Relaxed structures from a DFT study of H on N's site at the threading screw (c-type) dislocation in AlN (P63mc)

They can include metastable forms and reference structures, such as a clean host or a free molecule. Learned potentials proposed many of the starting structures, and made any amorphous part.

The defect in the dipole's cell (Al336HN335), relaxed in r2SCAN:
672
Lattice="17.0646 -18.8737 2.4891 20.2065 18.8737 -2.4891 0 0 9.9566" pbc="T T T"
N 26.648 11.681 -1.417
N 17.379 11.676 -1.294
N 20.466 11.691 -1.186
N 23.559 11.693 -1.228
N 15.84 14.338 -1.239
N 18.919 14.404 -1.058
Al 14.231 9.892 -0.995
N 22.017 14.402 -1.026
Al 26.673 9.877 -0.881
Al 15.8 7.225 -0.814
Al 25.115 7.187 -0.771
Al 15.801 12.546 -0.772
N 20.463 17.105 -0.757
Al 17.356 9.884 -0.744
Al 23.565 9.886 -0.692
Al 25.126 12.576 -0.668
Al 17.343 4.505 -0.563
Al 23.569 4.486 -0.564
Al 18.901 7.189 -0.647
Al 22.009 7.187 -0.635
Al 20.459 9.885 -0.644
Al 18.909 12.583 -0.591
Al 22.017 12.582 -0.557
Al 20.45 4.495 -0.488
Al 17.351 15.27 -0.447
Al 20.465 15.275 -0.353
N 34.367 1.81 -0.209
N 4.917 4.512 -0.095
Al 1.807 0.887 0.115
Al 4.904 0.886 0.106
N 31.14 1.802 0.148
N 7.982 4.625 0.107
Al 14.108 -0.921 0.192
Al 26.523 -0.916 0.155
Al 35.961 0.884 0.174
N 9.336 2.084 0.184
N 32.835 4.507 0.226
Al 7.946 0.931 0.261
Al 32.782 0.888 0.333
N 9.598 7.223 0.415
Al 15.76 -3.58 0.486
Al 25.052 -3.584 0.504
Al 6.457 3.601 0.493
N 11.067 -4.504 0.601
Al 29.652 -1.446 0.611
N 11.158 4.517 0.596
N 11.156 9.922 0.57
Al 11.064 1.505 0.678
N 29.705 4.511 0.655
N 29.756 -4.509 0.752
Al 12.662 -3.529 0.822
Al 7.979 6.358 0.819
N 12.707 7.22 0.774
Al 26.59 -6.347 0.92
Al 31.307 3.551 0.923
Al 9.449 3.78 0.892
N 28.184 7.195 0.86
N 14.255 9.919 0.906
Al 28.061 -3.752 0.951
N 12.871 1.97 1.037
N 26.634 9.879 1.019
N 7.984 -4.486 1.062
N 31.444 -1.925 1.116
N 28.11 1.829 1.105
N 26.585 4.522 1.059
N 14.277 4.563 1.099
N 15.813 7.22 1.086
N 25.071 7.2 1.125
N 15.812 12.612 1.12
Al 11.131 -6.289 1.178
N 9.57 -1.733 1.233
Al 11.117 6.315 1.179
N 17.362 9.903 1.154
N 23.541 9.9 1.208
N 25.097 12.597 1.234
Al 9.573 -8.996 1.314
Al 29.736 -6.292 1.326
N 17.338 4.478 1.336
N 23.522 4.487 1.337
Al 29.776 6.284 1.27
N 18.897 7.185 1.252
N 21.987 7.189 1.266
Al 12.672 9.012 1.339
N 20.451 9.896 1.256
N 18.914 12.606 1.308
N 22.005 12.603 1.343
N 4.91 -4.476 1.359
N 20.432 4.476 1.413
N 17.374 15.313 1.444
Al 9.569 -3.617 1.517
N 6.438 -1.773 1.54
N 25.043 1.801 1.477
Al 28.174 3.658 1.498
Al 28.222 8.979 1.457
Al 14.226 11.711 1.508
N 20.465 15.303 1.545
Al 8.021 -6.303 1.553
N 15.761 1.752 1.571
N 18.868 1.771 1.648
N 21.969 1.775 1.633
Al 12.7 3.689 1.562
Al 26.65 6.311 1.608
Al 14.234 6.351 1.583
Al 15.787 9.014 1.639
Al 31.332 -3.618 1.695
N 3.361 -1.77 1.69
N 34.398 -1.755 1.71
Al 25.105 8.987 1.708
Al 26.658 11.65 1.667
Al 17.332 6.3 1.813
Al 23.548 6.298 1.833
Al 18.897 8.989 1.809
Al 22.003 8.989 1.832
Al 17.349 11.691 1.78
Al 15.782 14.405 1.799
Al 6.476 -3.609 1.926
N 20.393 -0.922 1.947
N 23.459 -0.925 1.94
Al 29.485 0.971 1.914
Al 15.767 3.61 1.91
Al 25.093 3.625 1.894
Al 20.442 6.293 1.9
Al 20.456 11.685 1.89
Al 23.561 11.683 1.85
N 17.286 -0.928 1.975
N 26.4 -0.875 1.997
N 1.804 0.926 2.015
N 4.908 0.933 2.012
Al 18.904 14.381 2.022
Al 3.368 -3.601 2.095
N 14.085 -0.974 2.112
N 7.952 0.946 2.126
N 35.955 0.93 2.068
Al 26.562 0.953 2.106
Al 18.877 3.603 2.057
Al 21.987 3.604 2.052
Al 22.015 14.377 2.052
N 18.86 -3.612 2.243
Al 7.887 -0.882 2.236
Al 10.668 -0.704 2.214
N 29.361 -0.744 2.199
Al 14.13 0.949 2.183
N 32.765 0.951 2.243
N 18.87 -14.375 2.349
N 21.97 -3.614 2.253
Al 32.736 -0.963 2.338
Al 17.306 0.912 2.321
Al 20.419 0.913 2.334
Al 23.522 0.919 2.283
Al 20.464 17.072 2.312
N 15.746 -14.377 2.447
N 20.423 -6.296 2.432
N 15.745 -3.618 2.381
N 25.075 -3.607 2.406
Al 1.809 -0.908 2.404
Al 4.902 -0.909 2.353
Al 35.961 -0.908 2.42
N 10.981 1.013 2.446
N 6.476 3.627 2.399
N 17.315 -11.69 2.524
N 20.426 -11.677 2.494
N 18.871 -8.991 2.522
N 17.313 -6.301 2.486
N 23.538 -6.296 2.534
N 23.524 -11.637 2.615
N 15.764 -9.004 2.634
N 21.978 -8.974 2.557
Al 18.847 -1.781 2.644
Al 21.934 -1.779 2.64
N 14.2 -11.68 2.7
N 25.101 -8.977 2.748
N 14.205 -6.341 2.688
N 12.634 -3.681 2.727
Al 15.729 -1.768 2.717
Al 24.965 -1.764 2.714
Al 27.955 -1.652 2.726
Al 3.357 1.783 2.694
N 8.025 6.336 2.719
N 26.65 -6.279 2.82
N 28.158 -3.534 2.846
Al 6.439 1.789 2.788
Al 34.394 1.758 2.83
N 9.553 3.707 2.751
N 31.311 3.698 2.814
Al 17.319 -15.295 2.899
Al 20.423 -15.293 2.872
N 12.642 -8.995 2.886
Al 20.414 -4.479 2.897
Al 18.875 -12.597 3.045
N 11.078 -11.68 2.994
Al 17.318 -4.481 2.957
Al 23.513 -4.477 2.981
Al 4.908 4.488 2.98
Al 14.209 -15.299 3.072
Al 15.772 -12.6 3.148
Al 21.97 -12.583 3.091
Al 17.329 -9.902 3.149
Al 20.423 -9.886 3.113
Al 18.873 -7.186 3.067
Al 21.967 -7.174 3.095
N 11.084 -6.304 3.079
Al 9.493 1.86 3.054
N 11.157 6.291 3.079
Al 23.512 -9.861 3.232
N 9.535 -8.991 3.213
Al 15.785 -7.209 3.192
N 29.773 -6.216 3.227
Al 14.237 -4.541 3.172
Al 7.976 4.53 3.238
N 29.735 6.295 3.17
N 12.708 8.986 3.239
Al 14.227 -9.896 3.329
Al 25.066 -7.177 3.285
Al 26.606 -4.457 3.274
Al 12.72 -1.96 3.316
Al 32.899 4.534 3.281
Al 12.67 -12.59 3.389
N 9.427 -3.722 3.385
Al 31.393 1.96 3.399
N 28.052 3.753 3.379
N 28.192 8.988 3.357
N 14.281 11.676 3.407
Al 26.633 -9.861 3.49
Al 12.677 -7.207 3.477
N 7.96 -6.329 3.454
N 12.666 3.532 3.459
N 14.246 6.281 3.478
N 26.6 6.34 3.51
Al 9.563 7.202 3.485
N 15.811 8.98 3.538
Al 11.122 -9.901 3.621
Al 28.189 -7.154 3.615
N 31.333 -3.443 3.624
N 25.081 8.998 3.609
Al 11.122 9.896 3.647
N 26.64 11.669 3.567
Al 11.101 -4.518 3.668
N 29.632 1.465 3.653
Al 11.073 4.506 3.693
Al 29.749 4.485 3.725
N 17.346 6.271 3.712
N 23.529 6.284 3.737
N 18.912 8.972 3.708
N 22 8.985 3.734
N 17.388 11.668 3.675
N 15.883 14.349 3.684
Al 9.568 -7.213 3.836
Al 29.722 -4.395 3.793
N 6.436 -3.574 3.836
N 10.964 -1.364 3.806
N 15.781 3.566 3.801
N 25.053 3.594 3.807
N 20.443 6.273 3.8
N 20.469 11.688 3.792
N 23.557 11.699 3.75
Al 12.662 7.198 3.863
Al 28.216 7.194 3.93
N 18.939 14.39 3.923
N 3.35 -3.571 3.994
N 26.528 0.919 3.974
N 18.879 3.574 3.956
N 21.973 3.574 3.952
Al 14.233 9.881 3.985
N 22.028 14.402 3.953
N 7.909 -0.863 4.082
N 14.119 0.869 4.097
Al 27.981 2.052 4.14
Al 26.665 9.873 4.102
Al 7.973 -4.596 4.178
Al 9.29 -2.055 4.211
N 17.3 0.878 4.214
N 20.415 0.88 4.234
N 23.506 0.88 4.189
Al 14.195 4.492 4.153
Al 26.602 4.59 4.188
Al 15.777 7.192 4.163
Al 25.088 7.218 4.213
Al 17.352 9.873 4.23
Al 15.823 12.551 4.183
N 20.511 17.104 4.214
N 1.81 -0.875 4.301
N 4.891 -0.874 4.252
N 35.983 -0.867 4.309
N 32.836 -0.844 4.272
Al 12.45 1.767 4.253
Al 18.888 7.184 4.329
Al 21.994 7.194 4.345
Al 20.454 9.884 4.334
Al 23.556 9.896 4.288
Al 25.126 12.58 4.31
Al 4.91 -4.503 4.437
H 27.895 -1.503 4.402
Al 17.311 4.494 4.412
Al 23.531 4.508 4.42
Al 18.915 12.574 4.388
Al 22.018 12.584 4.422
N 18.878 -1.812 4.543
N 21.977 -1.812 4.542
Al 20.429 4.496 4.49
Al 17.386 15.268 4.521
N 15.797 -1.825 4.612
N 25.076 -1.805 4.613
N 3.386 1.812 4.594
Al 15.701 1.805 4.591
Al 25.057 1.838 4.604
Al 20.482 15.275 4.62
Al 6.44 -1.807 4.679
Al 34.408 -1.794 4.731
Al 31.26 -1.702 4.724
N 6.523 1.813 4.689
Al 18.855 1.808 4.718
Al 21.97 1.811 4.713
N 34.451 1.823 4.73
N 17.317 -15.263 4.798
N 20.43 -15.26 4.772
N 20.436 -4.5 4.797
Al 3.36 -1.807 4.774
N 18.878 -12.578 4.945
N 17.326 -4.509 4.856
N 23.567 -4.496 4.885
N 9.704 1.863 4.912
N 4.94 4.501 4.883
N 14.199 -15.264 4.967
N 15.762 -12.579 5.048
N 21.987 -12.566 4.992
N 17.328 -9.899 5.049
N 20.435 -9.882 5.014
N 18.88 -7.196 4.968
N 21.993 -7.183 4.997
Al 17.337 -0.881 5.048
Al 20.423 -0.88 5.029
Al 23.511 -0.867 5.04
Al 26.575 -0.773 4.986
N 23.542 -9.868 5.13
N 15.785 -7.231 5.09
N 14.264 -4.619 5.067
N 12.912 -2.079 5.148
Al 1.828 0.886 5.093
Al 4.941 0.883 5.095
Al 36.003 0.886 5.148
N 8.058 4.521 5.128
Al 17.314 -17.093 5.209
N 14.21 -9.882 5.228
N 25.105 -7.191 5.183
N 26.707 -4.489 5.184
Al 14.301 -0.925 5.22
Al 8.133 0.925 5.19
N 31.517 1.998 5.238
N 32.888 4.577 5.182
N 12.657 -12.541 5.282
Al 18.881 -3.578 5.322
Al 21.982 -3.577 5.328
Al 32.955 0.913 5.35
Al 18.875 -14.396 5.426
N 26.668 -9.873 5.389
N 12.648 -7.21 5.379
Al 15.786 -3.596 5.447
N 9.608 7.201 5.382
Al 15.772 -14.4 5.524
N 11.091 -9.893 5.522
N 28.236 -7.179 5.517
Al 20.427 -6.277 5.511
Al 25.086 -3.559 5.492
Al 6.479 3.583 5.487
N 11.153 9.885 5.544
Al 17.33 -11.7 5.602
Al 20.424 -11.687 5.572
Al 18.879 -8.988 5.599
Al 21.971 -8.973 5.638
Al 17.335 -6.288 5.561
Al 23.526 -6.273 5.617
N 11.089 -4.508 5.566
Al 29.809 1.233 5.613
N 11.178 4.509 5.587
N 29.732 4.493 5.631
Al 23.511 -11.666 5.702
Al 15.793 -9.007 5.714
N 9.54 -7.204 5.737
N 29.85 -4.488 5.712
Al 11.187 -1.497 5.654
Al 14.235 -11.679 5.776
Al 25.074 -8.984 5.824
Al 14.265 -6.352 5.782
Al 9.58 3.534 5.813
Al 8.016 6.298 5.789
N 12.704 7.197 5.759
N 28.186 7.2 5.832
Al 26.619 -6.311 5.885
Al 12.798 -3.775 5.856
N 14.264 9.879 5.884
Al 12.677 -9.002 5.964
N 9.381 -1.961 6.023
N 28.035 1.892 5.964
Al 31.404 3.691 5.958
N 14.266 4.49 6.035
N 26.646 9.897 6.002
Al 11.121 -11.69 6.079
Al 11.13 -6.307 6.144
N 7.973 -4.552 6.082
Al 28.2 -3.831 6.072
N 26.617 4.525 6.089
N 15.81 7.188 6.059
N 25.08 7.202 6.112
N 17.376 9.866 6.129
N 15.861 12.521 6.083
N 12.682 1.743 6.197
Al 11.113 6.289 6.169
Al 29.775 6.285 6.231
N 18.905 7.173 6.23
N 21.997 7.18 6.247
N 20.46 9.888 6.235
N 23.548 9.902 6.188
N 25.11 12.607 6.21
Al 9.574 -8.999 6.291
Al 29.766 -6.309 6.302
N 4.913 -4.47 6.337
N 17.342 4.476 6.315
N 23.544 4.464 6.321
Al 12.674 8.988 6.318
N 18.927 12.59 6.29
N 22.015 12.602 6.322
N 20.444 4.469 6.392
Al 28.229 8.985 6.435
N 17.389 15.288 6.431
Al 9.549 -3.681 6.542
N 25.122 1.72 6.507
N 15.811 1.778 6.495
Al 12.679 3.622 6.49
Al 28.21 3.621 6.525
Al 14.229 6.302 6.538
Al 14.249 11.661 6.486
N 20.482 15.301 6.52
Al 8.016 -6.344 6.556
N 31.642 -1.835 6.587
N 34.553 -1.775 6.629
N 6.491 -1.744 6.574
N 18.891 1.77 6.62
N 22 1.76 6.615
Al 26.662 6.318 6.602
Al 15.793 8.984 6.614
Al 26.682 11.681 6.644
Al 31.414 -3.666 6.72
N 3.389 -1.765 6.675
Al 25.115 8.995 6.69
Al 17.337 6.293 6.792
Al 23.561 6.286 6.814
Al 18.909 8.973 6.788
Al 22.013 8.984 6.811
Al 17.378 11.642 6.762
Al 23.575 11.687 6.828
Al 15.87 14.258 6.819
Al 6.485 -3.604 6.906
N 26.825 -1.063 6.902
N 20.441 -0.926 6.928
N 23.568 -0.944 6.933
Al 15.775 3.611 6.888
Al 25.124 3.585 6.878
Al 20.451 6.285 6.879
Al 20.47 11.678 6.87
N 17.339 -0.929 6.953
N 1.832 0.928 6.995
N 4.953 0.935 6.99
Al 18.887 3.6 7.033
Al 22.002 3.593 7.034
Al 18.929 14.369 6.998
Al 22.032 14.377 7.03
N 17.337 -17.06 7.109
Al 3.378 -3.598 7.077
N 14.299 -0.937 7.083
Al 30.254 -0.719 7.126
Al 26.769 0.896 7.085
N 35.998 0.932 7.055
N 8.159 0.982 7.111
N 18.88 -3.613 7.223
N 21.993 -3.619 7.226
Al 8.123 -0.944 7.18
Al 11.566 0.728 7.177
Al 14.356 0.89 7.193
N 32.931 0.933 7.224
N 18.884 -14.375 7.327
Al 4.947 -0.906 7.336
Al 17.348 0.912 7.295
Al 20.444 0.909 7.315
Al 23.564 0.903 7.278
Al 20.496 17.065 7.302
N 15.768 -14.368 7.424
N 20.431 -6.299 7.411
N 15.77 -3.621 7.353
N 25.117 -3.643 7.381
N 11.277 -0.989 7.41
Al 1.844 -0.906 7.384
Al 33.105 -0.893 7.372
Al 36.047 -0.908 7.405
N 6.497 3.623 7.383
N 17.324 -11.686 7.503
N 20.436 -11.683 7.473
N 18.877 -8.992 7.5
N 21.986 -8.986 7.537
N 17.323 -6.304 7.462
N 23.544 -6.304 7.515
N 23.545 -11.674 7.598
N 15.772 -8.996 7.614
Al 18.886 -1.782 7.626
Al 21.991 -1.785 7.618
N 29.826 1.021 7.59
N 14.217 -11.657 7.676
N 25.099 -9.002 7.72
N 14.222 -6.327 7.682
N 12.693 -3.696 7.715
Al 15.807 -1.785 7.739
Al 25.137 -1.781 7.658
Al 3.385 1.786 7.669
Al 6.511 1.772 7.723
N 9.609 3.688 7.718
N 8.037 6.344 7.681
Al 20.438 -15.294 7.849
N 26.646 -6.345 7.772
Al 34.449 1.788 7.847
N 31.333 3.66 7.837
Al 17.333 -15.293 7.876
N 12.646 -8.986 7.864
Al 17.334 -4.486 7.932
Al 20.429 -4.48 7.875
N 28.217 -3.772 7.875
Al 14.231 -15.285 8.035
Al 18.882 -12.598 8.024
N 11.088 -11.671 7.98
Al 18.88 -7.188 8.046
N 11.089 -6.279 8.046
Al 23.526 -4.479 7.963
Al 12.754 -1.85 8.015
Al 4.92 4.481 7.962
Al 15.781 -12.592 8.124
Al 21.98 -12.595 8.072
Al 17.334 -9.899 8.129
Al 20.427 -9.891 8.092
Al 21.972 -7.182 8.075
N 11.16 6.309 8.07
N 29.738 6.279 8.133
Al 23.519 -9.889 8.208
N 9.539 -8.974 8.192
Al 15.795 -7.204 8.179
N 29.786 -6.323 8.198
Al 14.267 -4.525 8.199
Al 31.332 1.819 8.181
Al 8.004 4.543 8.167
N 12.708 8.994 8.218
Al 14.235 -9.882 8.31
Al 25.06 -7.211 8.263
Al 26.576 -4.563 8.285
Al 28.204 -1.978 8.277
Al 9.519 1.965 8.305
Al 32.91 4.507 8.291
N 28.196 8.977 8.334
Al 12.697 -12.554 8.373
N 9.581 -3.52 8.44
N 28.201 3.53 8.423
N 12.819 3.731 8.361
N 14.286 6.336 8.439
N 14.262 11.683 8.389
Al 26.63 -9.888 8.467
Al 12.681 -7.196 8.45
N 8.001 -6.272 8.451
N 26.643 6.277 8.495
Al 9.564 7.204 8.469
N 15.819 9.001 8.515
Al 11.124 -9.89 8.602
Al 28.182 -7.203 8.599
N 31.449 -3.81 8.562
N 25.096 8.981 8.586
Al 11.119 9.891 8.625
Al 11.174 -4.499 8.664
N 29.923 -1.418 8.749
Al 11.144 4.519 8.652
Al 29.795 4.489 8.718
N 17.359 6.281 8.694
N 23.547 6.266 8.711
N 18.916 8.977 8.689
N 22.006 8.98 8.711
Al 9.585 -7.194 8.827
Al 29.788 -4.558 8.827
N 6.468 -3.559 8.797
N 11.279 1.378 8.78
N 25.095 3.548 8.767
N 15.813 3.58 8.798
N 20.454 6.272 8.779
Al 12.678 7.212 8.829
N 18.901 3.574 8.932
N 21.996 3.568 8.931
Al 28.229 7.182 8.917
N 3.371 -3.57 8.975
N 26.716 0.785 8.988
N 14.335 0.871 9.041
Al 8.055 -4.488 9.136
N 8.132 -0.86 9.095
Al 28.416 1.736 9.113
Al 26.679 4.484 9.133
Al 31.602 -2.057 9.233
N 4.949 -0.872 9.229
N 33.009 -0.864 9.21
N 17.358 0.878 9.194
N 20.444 0.879 9.213
N 23.553 0.868 9.168
Al 12.955 2.06 9.181
Al 14.277 4.598 9.151
Al 9.799 -1.764 9.251
N 1.836 -0.877 9.283
N 36.02 -0.88 9.306
Al 4.942 -4.493 9.413
N 18.85 -1.811 9.525
N 21.953 -1.819 9.512
N 25.032 -1.841 9.545
Al 25.163 1.789 9.535
Al 6.549 -1.8 9.593
N 15.717 -1.809 9.64
N 3.358 1.814 9.568
N 6.446 1.83 9.619
Al 15.809 1.811 9.631
N 20.443 -15.259 9.749
Al 3.398 -1.805 9.746
Al 18.895 1.81 9.704
Al 22.007 1.806 9.69
N 17.329 -15.258 9.777
N 17.299 -4.501 9.835
N 20.417 -4.5 9.775
Al 34.472 -1.812 9.774
N 14.217 -15.255 9.939
N 18.879 -12.575 9.924
N 18.868 -7.192 9.947
N 23.529 -4.509 9.862
N 12.537 -1.857 9.873
N 15.765 -12.573 10.025
N 21.99 -12.573 9.972
N 17.32 -9.889 10.029
N 20.43 -9.883 9.992
N 21.979 -7.189 9.975
Al 17.299 -0.879 10.037
Al 20.408 -0.883 10.004
Al 23.497 -0.885 9.995
N 23.534 -9.878 10.106
N 15.759 -7.201 10.076
N 14.183 -4.518 10.09
N 27.908 -2.096 10.109
Al 17.341 -17.086 10.191
N 14.205 -9.88 10.209
N 25.08 -7.228 10.162
N 26.582 -4.623 10.16
N 12.659 -12.56 10.272
N 12.634 -7.201 10.348
Al 18.862 -3.577 10.3
Al 21.962 -3.578 10.308
Al 18.884 -14.393 10.405
N 26.662 -9.88 10.369
Al 15.782 -14.391 10.501
N 11.09 -9.893 10.5
N 28.215 -7.2 10.502
Al 17.322 -6.28 10.544
Al 20.418 -6.277 10.488
Al 17.33 -11.693 10.581
Al 20.426 -11.688 10.55
Al 18.874 -8.985 10.578
Al 21.967 -8.976 10.614
Al 23.516 -6.283 10.589
Al 23.515 -11.671 10.672
Al 15.781 -8.991 10.694
N 9.542 -7.197 10.724
Al 14.234 -11.681 10.759
Al 25.064 -8.999 10.804
Al 14.223 -6.298 10.753
Al 12.673 -8.992 10.942
Al 11.122 -11.693 11.051
N 17.308 -17.062 12.091
